Compound  Space group  System  Method  Remark  Surface energy [J/m2]
strontium orthosilicate (Sr₂SiO₄)  Fddd  (010) surface, 7.6 Å thin film  rigid-ion Morse (force field)  -  0.9
CaLa₄N₄ (001) surface  I4/m  7.9 Å thin film  hybrid DFT (HSE06)  doubtful: it includes the strain energy of another functional's geometry  0.6